Computed values

According to HSE06-D3(BJ)//r²SCAN+rVV10, the reaction BH3(g) → BH2* + H* (dissociative adsorption; BH2 goes to the Si atom and H to the Ge atom) at the two atoms of one dimer (bare Si and bare Ge) on bare Si0.5Ge0.5(001)-2×1 surface, epitaxially strained to silicon (−2.0%) (2.36 nm² cell) (remark: r2SCAN+rVV10 missed its lab check on barriers; one random arrangement of the alloy) has an energy barrier measured from the adsorbed state of 0.08 eV, a transition state energy with respect to the isolated reactants of -1.69 eV and a barrier for the reverse reaction of 0.05 eV.